Computed values

When TiCp(OMe)3 adsorbed on α-cristobalite SiO2(101) with 4.9 single silanols per nm² (undissociated, 0.61 molecules/nm²) is calculated with ωB97M-V//r²SCAN+rVV10 (remark: the same calculation in r2SCAN+rVV10 missed its lab check), the electronic adsorption energy ΔE_ads, exothermic negative is -1.27 eV.